{"compound": "Cs2PtIr2Te6", "space_group": "P-31m", "system": "temperature: 300, bands: hse06, carriers: holes, doping: 19", "method": "phonons at Γ and the response to a field (r2SCAN+rVV10)", "AMSET input static dielectric constant ε0": 12.3, "ħω_po [meV]": 10}
{"compound": "rhombohedral IrRhS3", "space_group": "R-3", "system": "temperature: 600, bands: hse06, carriers: electrons, doping: 19", "method": "phonons at Γ and the response to a field (r2SCAN+rVV10)", "AMSET input static dielectric constant ε0": 19.4, "ħω_po [meV]": 38}
{"compound": "rhombohedral LaLi6Sb3", "space_group": "R-3m", "system": "temperature: 900, bands: hse06, carriers: electrons, doping: 19", "method": "phonons at Γ and the response to a field (r2SCAN)", "AMSET input static dielectric constant ε0": 24.8, "ħω_po [meV]": 26}
{"compound": "Mg3CdSb8", "space_group": "C222", "method": "phonons at Γ and the response to a field (r2SCAN+rVV10)", "AMSET input static dielectric constant ε0": 18.8, "ħω_po [meV]": 16}
{"compound": "cubic C3Y4", "space_group": "I-43d", "method": "phonons at Γ and the response to a field (r2SCAN)", "AMSET input static dielectric constant ε0": 81.6, "ħω_po [meV]": 38}
{"compound": "rhombohedral ordered Sn0.5Ge0.5Se", "space_group": "R3m", "system": "temperature: 900, bands: hse06, carriers: holes, doping: 19", "method": "phonons at Γ and the response to a field (r2SCAN)", "AMSET input static dielectric constant ε0": 58.8, "ħω_po [meV]": 20}
{"compound": "monoclinic SrNiO3 (strontium nickelate)", "space_group": "C2/m", "system": "temperature: 600, bands: hse06, carriers: electrons, doping: 19", "method": "phonons at Γ and the response to a field (r2SCAN+U+rVV10)", "AMSET input static dielectric constant ε0": 18.1, "ħω_po [meV]": 41}
{"compound": "monoclinic ordered Sn0.75Ge0.25Se", "space_group": "Pm", "system": "temperature: 900, bands: hse06, carriers: electrons, doping: 19", "method": "phonons at Γ and the response to a field (r2SCAN+rVV10)", "AMSET input static dielectric constant ε0": 28.6, "ħω_po [meV]": 21}
{"compound": "trigonal Ge2Te3", "space_group": "P-31m", "system": "temperature: 600, bands: hse06, carriers: electrons, doping: 19", "method": "phonons at Γ and the response to a field (r2SCAN+rVV10)", "AMSET input static dielectric constant ε0": 12.8, "ħω_po [meV]": 26}
{"compound": "orthorhombic CdAs2 (cadmium diarsenide)", "space_group": "Aea2", "system": "temperature: 300, bands: hse06, carriers: holes, doping: 19", "method": "phonons at Γ and the response to a field (r2SCAN+rVV10)", "AMSET input static dielectric constant ε0": 12.4, "ħω_po [meV]": 16}
{"compound": "trigonal ordered Cd0.5Zn0.5O", "space_group": "P3m1", "method": "phonons at Γ and the response to a field (r2SCAN)", "AMSET input static dielectric constant ε0": 11.4, "ħω_po [meV]": 59}
{"compound": "Au3InO6", "space_group": "C2/m", "method": "phonons at Γ and the response to a field (r2SCAN)", "AMSET input static dielectric constant ε0": 10.8, "ħω_po [meV]": 29}
{"compound": "tetragonal As2CdHgP2", "space_group": "P4_1", "system": "temperature: 600, bands: hse06, carriers: electrons, doping: 19", "method": "phonons at Γ and the response to a field (r2SCAN)", "AMSET input static dielectric constant ε0": 15.4, "ħω_po [meV]": 11}
{"compound": "monoclinic CsInSb4", "space_group": "C2", "system": "temperature: 600, bands: hse06, carriers: electrons, doping: 19", "method": "phonons at Γ and the response to a field (r2SCAN+rVV10)", "AMSET input static dielectric constant ε0": 12.4, "ħω_po [meV]": 10}
{"compound": "monoclinic Ag2HgSiTe4", "space_group": "Pc", "method": "phonons at Γ and the response to a field (r2SCAN)", "AMSET input static dielectric constant ε0": 14.3, "ħω_po [meV]": 10}
{"compound": "HgAsP", "space_group": "Pna21", "system": "temperature: 600, bands: hse06, carriers: holes, doping: 19", "method": "phonons at Γ and the response to a field (r2SCAN)", "AMSET input static dielectric constant ε0": 18.0, "ħω_po [meV]": 9}
{"compound": "tetragonal Al2HgSb4Si", "space_group": "I-42m", "system": "temperature: 600, bands: hse06, carriers: electrons, doping: 19", "method": "phonons at Γ and the response to a field (r2SCAN)", "AMSET input static dielectric constant ε0": 16.0, "ħω_po [meV]": 16}
{"compound": "GaN (gallium nitride)", "method": "phonons at Γ and the response to a field (r2SCAN)", "AMSET input static dielectric constant ε0": 9.9, "ħω_po [meV]": 91}
{"compound": "orthorhombic BiInTe", "space_group": "Pnma", "system": "temperature: 600, bands: hse06, carriers: electrons, doping: 19", "method": "phonons at Γ and the response to a field (r2SCAN+rVV10)", "AMSET input static dielectric constant ε0": 16.9, "ħω_po [meV]": 16}
{"compound": "Sn6Ge7Te10S3", "space_group": "R3", "system": "temperature: 300, bands: hse06, carriers: holes, doping: 19", "method": "phonons at Γ and the response to a field (r2SCAN+rVV10)", "AMSET input static dielectric constant ε0": 79.2, "ħω_po [meV]": 19}
{"compound": "tetragonal Ga2Se5", "space_group": "I4/m", "system": "temperature: 900, bands: hse06, carriers: holes, doping: 19", "method": "phonons at Γ and the response to a field (r2SCAN)", "AMSET input static dielectric constant ε0": 25.3, "ħω_po [meV]": 24}
{"compound": "HgCd3Sb3As2P3", "space_group": "P21", "system": "temperature: 600, bands: hse06, carriers: electrons, doping: 19", "method": "phonons at Γ and the response to a field (r2SCAN)", "AMSET input static dielectric constant ε0": 15.4, "ħω_po [meV]": 10}
{"compound": "orthorhombic ordered Cd0.5Zn0.5Sb2", "space_group": "P2_12_12_1", "system": "temperature: 600, bands: hse06, carriers: electrons, doping: 19", "method": "phonons at Γ and the response to a field (r2SCAN)", "AMSET input static dielectric constant ε0": 13.8, "ħω_po [meV]": 15}
{"compound": "trigonal BrClNa2Rb2Sb2Sn2", "space_group": "P-3m1", "method": "phonons at Γ and the response to a field (r2SCAN+rVV10)", "AMSET input static dielectric constant ε0": 9.6}